Crystal, Symmetry, Case, Theory, Computed band-gap energy [eV]
MnNb2O6 (manganese niobate), No. 12, -, HSE06, 3.2
Co2Sn3Pb, No. 42, at 6 GPa, HISS+SOC, 0.0
In2CN2O2, No. 194, -, HSE06, 3.3
Sc2In3AlN6, No. 65, -, SCAN, 1.2